Calculated properties

At the HISS level, In2STe (Ima2) (remark: doubtful: the cell and its end members may not have kept one structure) shows an InTe–InS mixing energy (I4/mcm endmembers as reference) of 25.92 meV/atom.

According to HISS, In4S3Te (Fmm2) (remark: doubtful: the cell and its end members may not have kept one structure) has an InTe–InS mixing energy (I4/mcm endmembers as reference) of 25.14 meV/atom.

According to PBEsol, In4STe3 (Fmm2) (remark: doubtful: the cell and its end members may not have kept one structure) has an InTe–InS mixing energy (I4/mcm endmembers as reference) of 18.63 meV/atom.